Computed values

When the (010) face of Fe-Co-Ni compound Fe5CoNi2 in Cmm2, No. 35 (7.7-Å-thick slab) is calculated with vdW-DF-cx, the magnetization M is 2.00 μB per atom.
When the (11-20) face of HfZrCN in P3m1, No. 156 (9.6-Å-thick slab) is calculated with PET-MAD-S 1.6 (machine-learned potential), the E_surf is 2.97 J/m².
We ran PBEsol on a neutral silicon interstitial in Ge2SiN4 in P2_1/m, No. 11 (28-site supercell) and found that its max. displacement of host atoms is 0.511 angstrom.
When a (0001) slab of Ag (t ≈ 7 Å, outermost Ag atoms replaced with Cu) is calculated with PBEsol, the density of electronic states g(E) within roughly 0.2 eV on either side of the Fermi level is 0.364 states/eV per atom.
When indium aluminum gallium antimonide (In2AlGaSb4) in Pm, No. 6 is calculated with PBE, the V/N is 33.0 Å³/atom.
We ran PBEsol on a neutral nitrogen interstitial in ordered Ga0.5Al0.5N in C222, No. 21 (biaxially strained by -1.5% in the (110) plane ({100} in cubic notation), cell of 32 atoms, elemental reference states) and found that its formation enthalpy is 4.93 eV.
We ran r2SCAN on niobium titanium carbide (NbTiC2) in P4/mmm, No. 123 and found that its V/N is 10.7 Å³/atom.
We ran PBEsol on ordered Sn0.25Ge0.75 in P3m1, No. 156 and found that its mass per unit volume is 5.440 g/cm^3, its mean nearest-neighbor separation is 2.514 angstrom, its a-axis lattice constant is 4.155 angstrom, its lattice constant c is 6.873 angstrom and its mean separation ⟨d⟩ between germanium and its 4 closest neighbors is 2.541 angstrom.